compound  case  method  remark  result
gas-phase reaction AlH2(Me-amd) → AlH(CH3NC(CH2)NCH3) + H2  Me-amd: N,N'-dimethylacetamidinate  ωB97M-V//PBE0-D3(BJ)  this method missed its lab check on main-group barriers  enthalpy barrier at 298 K for one step 213.1 kJ/mol
gas-phase reaction SiMe3(NHtBu) → SiMe3(NH2) + Me2C=CH2  -  r2SCAN-D4//PBE0-D3(BJ)  not checked against measurements  one-step enthalpic barrier at 298 K 282.5 kJ/mol
gas-phase reaction SiMe(NMe2)3 + HF → SiMeF(NMe2)2 + HNMe2  -  PBE0-D3(BJ)  not checked against measurements; the barrier from the reactants' complex may be much higher  enthalpy of activation, ΔH‡, at T = 298 K for a single step, with separated reactants as the zero of enthalpy 19.0 kJ/mol; entropy of activation at 298 K and 1 bar (elementary step, from separated reactants) -163 J/(mol K)
gas-phase reaction CH2CCHC(CH2)OH → CH2CCHCCH + H2O  -  r2SCAN+rVV10//PBE0-D3(BJ)  the same calculation in ωB97M-V missed its lab check on main-group barriers  enthalpy barrier at 298 K for one step 274.3 kJ/mol
the gas-phase ligand exchange Ga(CH3)3 + SiH2Cl2 → Ga(CH3)2Cl + SiH2ClCH3  -  CCSD(T)//ωB97X-D3(BJ)  not checked against measurements; its basis overbinds saddles with such heavy atoms, so the barrier is probably too low  enthalpic barrier at 298 K from infinitely separated reactants along the singlet reaction path 97.5 kJ/mol
gas-phase oxidative addition Ir(MeCp) + H2O → IrH(MeCp)(OH)  -  r2SCAN-D4//ωB97X-D3(BJ)  the same calculation in ωB97M-V missed its lab check on activation energies; strong spin-orbit coupling is left out  ΔH‡(298 K) relative to separated reactants on the triplet surface -59.4 kJ/mol
the gas-phase reaction Zn(C2H5)(hfac) → ZnH(hfac) + C2H4  hfac: hexafluoroacetylacetonate  r2SCAN+rVV10//PBE0-D3(BJ)  the same calculation in ωB97M-V missed its lab check on main-group barriers  enthalpy barrier at 298 K for one step 179.9 kJ/mol
the gas-phase reaction MoO2Br2 + Si(OH)(NH2)3 → MoO(OSi(NH2)3)(OH)Br2  second reactant: a molecular model of a silanol on nitride; surface modeled: silicon nitride  PW6B95-D3(BJ)//ωB97X-D3(BJ)  not checked against measurements; another of the model's groups binds in the highest saddle, which may lie too low; part of the path wasn't followed, so the barrier may be higher  enthalpic barrier at 298 K from infinitely separated reactants along the singlet reaction path 9.9 kJ/mol
gas-phase reaction Ti(OEt)4 + H2 → TiH(OEt)3 + EtOH  -  ωB97M(2)//PBE0-D3(BJ)  not checked against measurements; the saddle lies below the separated products  enthalpy of activation, ΔH‡, at T = 298 K for a single step, with separated reactants as the zero of enthalpy 137.4 kJ/mol
gas-phase reaction TaH5 + H2O → TaH4(OH) + H2  -  CCSD(T)//PBE0-D3(BJ)  not checked against measurements; the reactants first form a complex; the barrier from the reactants' complex may be much higher  enthalpy of activation, ΔH‡, at T = 298 K for a single step, with separated reactants as the zero of enthalpy -45.5 kJ/mol
the gas-phase reaction Ti(OtBu)4 → Ti(OH)(OtBu)3 + Me2C=CH2  -  PBE0-D3(BJ)  not checked against measurements  one-step enthalpic barrier at 298 K 221.3 kJ/mol; Δ‡S (one step, 298 K, 1 bar) 6 J/(mol K)
the gas-phase reaction SeH(vinyl) → SeH2 + C2H2  -  ωB97M(2)//PBE0-D3(BJ)  not checked against measurements  one-step enthalpic barrier at 298 K 339.2 kJ/mol
gas-phase reaction SiH3(iBu) → SiH4 + Me2C=CH2  -  PBE0-D3(BJ)  not checked against measurements  one-step enthalpic barrier at 298 K 280.8 kJ/mol; Δ‡S (one step, 298 K, 1 bar) -24 J/(mol K)
gas-phase reaction WF6 + HI → WF5I + HF  -  PBE0-D3(BJ)//ωB97X-D3(BJ)  the same calculation in ωB97M-V missed its lab check on activation energies; part of the path wasn't followed, so the barrier may be higher  enthalpic barrier at 298 K from infinitely separated reactants along the singlet reaction path 115.4 kJ/mol
gas-phase reaction W(NMe2)6 + H2O → W(NMe2)5(OH) + HNMe2  -  r2SCAN-D4//PBE0-D3(BJ)  not checked against measurements; the barrier from the reactants' complex may be much higher  enthalpy of activation, ΔH‡, at T = 298 K for a single step, with separated reactants as the zero of enthalpy 179.9 kJ/mol
the gas-phase ligand exchange Ru(C2H5)Cp(CO)2 + BH3 → RuHCp(CO)2 + BH2CH2CH3  -  PW6B95-D3(BJ)//ωB97X-D3(BJ)  not checked against measurements; part of the path wasn't followed, so the barrier may be higher  enthalpic barrier at 298 K from infinitely separated reactants along the singlet reaction path 65.4 kJ/mol
the gas-phase reaction GeMe3(iBu) → GeHMe3 + Me2C=CH2  -  ωB97M(2)//PBE0-D3(BJ)  not checked against measurements  one-step enthalpic barrier at 298 K 361.0 kJ/mol
the gas-phase reaction Ru(EtCp)2 + SiH(NH2)3 → RuH(EtCp) + Si(NH2)3(cyclo[C(CH2CH3)CHCHCHCH])  second reactant: a molecular model of a hydride on nitride; surface modeled: silicon nitride  PBE0-D3(BJ)//ωB97X-D3(BJ)  not checked against measurements; the saddle lies below the separated products; another of the model's groups binds in the highest saddle, which may lie too low  enthalpic barrier at 298 K from infinitely separated reactants along the singlet reaction path 204.3 kJ/mol
the gas-phase abstraction SiH(CH3)3 + O → SiH(CH2)(CH3)2 + OH  -  CCSD(T)//ωB97X-D3(BJ)  the same calculation in ωB97M-V missed its lab check on activation energies  ΔH‡(298 K) relative to separated reactants on the triplet surface 29.6 kJ/mol
the gas-phase reaction InCl2(NEtMe) → InHCl2 + MeN=CHMe  -  r2SCAN-D4//PBE0-D3(BJ)  not checked against measurements  one-step enthalpic barrier at 298 K 133.8 kJ/mol
gas-phase reaction MoOF4 + cyclo[NHSiH2NHSiH2] → Mo(cyclo[NSiH2NHSiH2])(OH)F4  second reactant: a molecular model of a silazane ring of two Si; surface modeled: silicon nitride  r2SCAN-D4//ωB97X-D3(BJ)  not checked against measurements; a structure keeps a stray imaginary mode  enthalpic barrier at 298 K from infinitely separated reactants along the singlet reaction path 111.6 kJ/mol
the gas-phase reaction Ti(N(CH3)2)4 → TiH(N(CH3)2)3 + CH3NCH2  -  ωB97M-V//PBE0-D3(BJ)  this method missed its lab check on main-group barriers  enthalpy barrier at 298 K for one step 196.8 kJ/mol
the gas-phase reaction BiH2(OEt) → BiH3 + MeCHO  -  r2SCAN-D4//PBE0-D3(BJ)  not checked against measurements  one-step enthalpic barrier at 298 K 187.1 kJ/mol
gas-phase reaction RhF3 + SiH4 → RhHF2 + SiH3F  -  ωB97M-V  not checked against measurements; the reactants first form a complex; oxidative addition wasn't searched  enthalpy of activation, ΔH‡, at T = 298 K for a single step, with separated reactants as the zero of enthalpy -58.3 kJ/mol; single-step activation free energy from separated reactants at 298 K and 1 bar -15 kJ/mol; single-step activation free energy from separated reactants at 500 K and 1 bar 15 kJ/mol; single-step activation free energy from separated reactants at 700 K and 1 bar 45 kJ/mol; entropy of activation at 298 K and 1 bar (elementary step, from separated reactants) -146 J/(mol K)